{"compound": "Ca1 Li2 S4 Si1", "space_group": "#121", "method": "r²SCAN", "in-plane (ab) electron effective mass [m_0]": 0.52, "electron mass parallel to the c-axis [m_0]": 0.45}
{"compound": "ordered CuGa₀.₅Al₀.₅O₅As", "space_group": "#4", "method": "r2SCAN+U", "3p orbital population per Al atom (occupied states)": 0.7, "occupied Al 3p band center relative to the valence band maximum [eV]": -3.52, "4s orbital population per As atom (occupied states)": 0.5, "occupied As 4s band center relative to the valence band maximum [eV]": -8.82, "4p orbital population per As atom (occupied states)": 1.2, "occupied As 4p band center relative to the valence band maximum [eV]": -4.92}
{"compound": "As2 Ba1 Cu2 Mn1 O2 Sr1", "space_group": "#107", "method": "r²SCAN", "net magnetization [μ_B/atom]": 0.44}
{"compound": "Ba2 In1 O6 Zr1", "space_group": "#225", "method": "r²SCAN", "average QTAIM charge of Ba [e]": 1.59, "average QTAIM charge of In [e]": 1.98, "average QTAIM charge of Zr [e]": 2.62, "average QTAIM charge of O [e]": -1.30}